{"compound": "K2LaCl5", "space_group": "Pnma, orthorhombic", "method": "HSE06", "theoretical least direct gap [eV]": 6.30, "theoretical band gap with spin-orbit coupling [eV]": 6.17}
{"compound": "V2IBr5", "space_group": "P1, triclinic", "method": "r²SCAN+U+rVV10", "distance to the next valence band of its spin [eV]": 0.01}